HoHg(111)/aluminum nitride (10-10) interface, coincidence cell 2 by r2SCAN+rVV10 (remark: this method failed a lab check: work of separation) => work of separation W_sep 2.21 J/m²
thallium electrode on a-Al2O3 by r2SCAN (remark: a learned potential made the glass; this method failed a lab check: effective work function on HfO₂) => effective work function of the metal on the dielectric 3.78 eV
tungsten diselenide/zirconium disulfide van der Waals heterostructure by HSE06 with r2SCAN's spin-orbit shift => computed band gap Eg of ZrS2 1.98 eV, computed band gap Eg of WSe2 1.72 eV
MgAu(110)/AlGaN2(010) [wurtzite (10-10)] stack, coincidence cell 2 by r2SCAN+rVV10 with HSE06 band edges (remark: this method failed a lab check: a barrier's change between two metals on one substrate) => n-type SBH 2.23 eV, p-type SBH 2.15 eV
molybdenum disilicide (001)/gallium fluoride (01-12) interface by r2SCAN+rVV10 => shortest film–substrate distance 1.71 Å, interface dipole Δ -2.36 eV
rhombohedral lanthanum aluminate (0001)/hexagonal molybdenum disulfide (0001) by r2SCAN+rVV10 with HSE06 band edges => valence band offset (LaAlO3 relative to MoS2) -1.59 eV, conduction band offset (LaAlO3 relative to MoS2) 2.21 eV
Ir2Si(100)/tin monosulfide (100) interface by r2SCAN+rVV10 (remark: this method failed a lab check: work of separation) => work of separation W_sep 2.22 J/m²
strontium sulfide (100)/barium orthovanadate (0001) by r2SCAN+rVV10 with HSE06 band edges => valence band offset (SrS relative to Ba3V2O8) 2.17 eV, conduction band offset (SrS relative to Ba3V2O8) 0.239 eV
indium monotelluride (100)/rhombohedral alumina(01-12) interface by r2SCAN+rVV10 => shortest film–substrate distance 2.36 Å, interface dipole Δ 0.179 eV
boron phosphide (110)/cubic gallium nitride (110) by r2SCAN+rVV10 with HSE06 band edges => valence band offset (BP relative to GaN) 2.02 eV, conduction band offset (BP relative to GaN) 0.965 eV
Nb3Si2(110)/calcium oxide (100) interface, coincidence cell 2 by r2SCAN+rVV10 => shortest film–substrate distance 1.80 Å, interface dipole Δ 3.17 eV
silver(111)/indium fluoride (0001) stack by r2SCAN+rVV10 with HSE06 band edges (remark: this method failed a lab check: a barrier's change between two metals on one substrate) => n-type SBH 1.42 eV, p-type SBH 5.02 eV
Tl3Sr2YO8 in P21/m by HSE06 => computed electronic band gap 2.1 eV
Pnma Co2Si(100) on F-43m CuI(110) by r2SCAN+rVV10 with HSE06 band edges (remark: this method failed a lab check: a barrier's change between two metals on one substrate) => n-type SBH 1.74 eV, p-type SBH 0.815 eV
palladium monosilicide (011)/cubic zinc sulfide (100) interface by r2SCAN+rVV10 => shortest film–substrate distance 2.30 Å, interface dipole Δ 0.743 eV
Fm-3m NdSe(100) on R-3m CuCrO2(1-102) by r2SCAN+rVV10 => shortest film–substrate distance 2.43 Å, interface dipole Δ -1.07 eV